Calculated properties

Experiment gives Cr3Pt (Pm-3n) a = 4.706 Å (A15). Calculations on A15 Cr3Pt (Pm-3n) with DFT-r2SCAN yield a density ρ of 11.75 g/cm^3, a mean NN distance of 2.383 Å, a lattice parameter along the a axis of 4.630 Å and an average distance from the Cr site to its 14 nearest neighbors of 2.690 Å.
Calculations on CdAlSbO (#8) with DFT-r2SCAN yield a density ρ of 5.109 g/cm^3, a mean NN distance of 2.137 Å and a mean shortest distance from O to any other atom of 1.756 Å.
With DFT-r2SCAN, we obtain for HfNiCuIn intermetallic (#216) (-3% biaxial strain in the (001) plane) a density ρ of 11.34 g/cm^3, a mean NN distance of 2.707 Å, a d_min(Ni–first shell) of 2.707 Å, a longest center-to-vertex distance in the Ni coordination polyhedron of 2.707 Å and an ε⊥ (normal to the (001) plane) of 4.287 %.
With DFT-r2SCAN, we obtain for the copper mercury aluminum selenide CuHg2AlSe4 (#121) a density ρ of 6.623 g/cm^3, a mean NN distance of 2.483 Å, a lattice parameter along the a axis of 5.828 Å, a c lattice constant of 11.92 Å and an average distance from the Al site to its 4 nearest neighbors of 2.418 Å.
Calculations on P2OS2 (#36) with r²SCAN+D3(BJ) yield a density ρ of 2.358 g/cm^3, a mean NN distance of 1.908 Å, a lattice parameter along the a axis of 3.204 Å, a b lattice parameter of 15.81 Å, a c lattice constant of 7.901 Å and an average distance from the P site to the atoms in its nearest-neighbour shell of 2.290 Å.
With DFT-PBEsol, we obtain for ordered Ti2Mg0.25Cd0.75 (#12) a density ρ of 5.822 g/cm^3, a mean NN distance of 2.794 Å, a lattice parameter along the a axis of 7.951 Å, a b lattice parameter of 7.971 Å, a c lattice constant of 6.990 Å and a lattice parameter β (conventional cell) of 106.5 degrees.
Experiment gives Cu2S (chalcocite, monoclinic, P21/c) a density of 5.7 g/cm³. With DFT-HSE06, we obtain for Cu2S (Pn-3m) a density ρ of 4.299 g/cm^3, a mean NN distance of 2.153 Å, a lattice parameter along the a axis of 4.973 Å and an average distance from the S site to its 4 nearest neighbors of 2.153 Å.
Calculations on In2Ge2O7 (#227) with DFT-r2SCAN yield a density ρ of 7.004 g/cm^3, a mean NN distance of 1.945 Å, a lattice parameter along the a axis of 9.738 Å and a mean bond length at the Ge site for 6-fold coordination of 1.884 Å.
In the lab, GdOCl (P4/nmm) shows a = 3.95, c = 6.672 Å (PbFCl type). With DFT-PBEsol, we obtain for GdOCl (P4/nmm) a density ρ of 6.696 g/cm^3, a mean NN distance of 2.312 Å, a lattice parameter along the a axis of 3.990 Å, a c lattice constant of 6.502 Å and an average distance from the Cl site to its 8 nearest neighbors of 2.801 Å.
Calculations on Re3Si4 (I4/mmm) with DFT-r2SCAN yield a density ρ of 12.25 g/cm^3, a mean NN distance of 2.520 Å, a lattice parameter along the a axis of 3.056 Å, a c lattice constant of 19.48 Å and an average distance from the Re site to the atoms in its nearest-neighbour shell of 2.703 Å.
In the lab, unstrained HgCdC4N4S4 (I-4) shows a density of 3.3 g/cm³ (single crystal, measured density). With DFT-r2SCAN, we obtain for HgCdC4N4S4 (I-4) (-3% uniaxial strain along [100]) a density ρ of 3.174 g/cm^3, a mean NN distance of 1.474 Å, a d_min(N–first shell) of 1.166 Å, a longest center-to-vertex distance in the N coordination polyhedron of 1.166 Å and a mean transverse strain ε_trans of 1.304 %.
Calculations on Ir2Rh intermetallic (#71) with DFT-r2SCAN yield a density ρ of 19.13 g/cm^3, a mean NN distance of 2.697 Å, a lattice parameter along the a axis of 2.714 Å, a b lattice parameter of 3.837 Å, a c lattice constant of 8.126 Å and an average distance from the Rh site to its 12 nearest neighbors of 2.714 Å.
With DFT-r2SCAN, we obtain for Ti2WAl3 intermetallic (#166) a density ρ of 6.170 g/cm^3, a mean NN distance of 2.710 Å, a lattice parameter along the a axis of 5.118 Å, a c lattice constant of 12.83 Å and an average distance from the Ti site to its 16 nearest neighbors of 3.059 Å.
With DFT-r2SCAN, we obtain for GePb3C3Sn (#160) a density ρ of 8.240 g/cm^3, a mean NN distance of 2.300 Å, a lattice parameter along the a axis of 3.584 Å, a c lattice constant of 46.13 Å and an average distance from the Pb site to the atoms in its nearest-neighbour shell of 2.279 Å.
Calculations on the titanium molybdenum antimonide Ti5MoSb2 (#115) with DFT-PBEsol yield a density ρ of 7.161 g/cm^3, a mean NN distance of 2.629 Å, a lattice parameter along the a axis of 5.115 Å, a c lattice constant of 5.130 Å and an average distance from the Mo site to its 14 nearest neighbors of 2.969 Å.
As measured, La3CSn (Pm-3m) has a = 5.133 Å (cubic antiperovskite). Calculations on antiperovskite La3CSn with DFT-r2SCAN yield a density ρ of 6.383 g/cm^3, a mean NN distance of 2.827 Å, a lattice parameter along the a axis of 5.222 Å and an average distance from the Sn site to its 12 nearest neighbors of 3.693 Å.
With DFT-r2SCAN, we obtain for Cd4Zn2SSe5 (#156) a density ρ of 5.323 g/cm^3, a mean NN distance of 2.532 Å, a lattice parameter along the a axis of 4.183 Å, a c lattice constant of 20.73 Å and an average distance from the Zn site to its 4 nearest neighbors of 2.494 Å.
With DFT-PBEsol, we obtain for ordered InTe0.5S0.5 (#31) a density ρ of 5.888 g/cm^3, a mean NN distance of 2.627 Å, a lattice parameter along the a axis of 4.192 Å, a b lattice parameter of 4.723 Å, a c lattice constant of 11.09 Å and a mean bond length at the S site for 3-fold coordination of 2.590 Å.
Calculations on the barium cadmium germanide Ba2Cd3Ge (#166) with DFT-PBEsol yield a density ρ of 7.007 g/cm^3, a mean NN distance of 3.182 Å, a lattice parameter along the a axis of 5.977 Å and an average distance from the Cd site to its 6 nearest neighbors of 3.039 Å.
With DFT-HSE06, we obtain for the potassium rhodium telluride KRhTe2 (#12) a density ρ of 5.894 g/cm^3, a mean NN distance of 2.889 Å and a mean bond length at the Te site for 3-fold coordination of 2.685 Å.
Calculations on the cadmium mercury zinc sulfide CdHg2Zn3S6 (#156) with DFT-r2SCAN yield a density ρ of 5.538 g/cm^3, a mean NN distance of 2.408 Å, a lattice parameter along the a axis of 3.967 Å, a c lattice constant of 19.84 Å and an average distance from the S site to its 4 nearest neighbors of 2.451 Å.
With DFT-r2SCAN, we obtain for BiAlO2S (#99) a density ρ of 6.500 g/cm^3, a mean NN distance of 2.082 Å, a lattice parameter along the a axis of 3.710 Å, a c lattice constant of 5.568 Å and an average distance from the Al site to its 5 nearest neighbors of 1.994 Å.
Calculations on Ga3P2As (#25) with DFT-r2SCAN yield a density ρ of 4.551 g/cm^3, a mean NN distance of 2.377 Å, a lattice parameter along the a axis of 3.906 Å, a b lattice parameter of 11.72 Å, a c lattice constant of 5.516 Å and an average distance from the Ga site to its 4 nearest neighbors of 2.391 Å.
With DFT-r2SCAN, we obtain for CdPbGeO4 (#26) a density ρ of 7.747 g/cm^3, a mean NN distance of 2.088 Å, a lattice parameter along the a axis of 3.295 Å, a b lattice parameter of 9.927 Å, a c lattice constant of 5.979 Å and an average distance from the Pb site to its 6 nearest neighbors of 2.202 Å.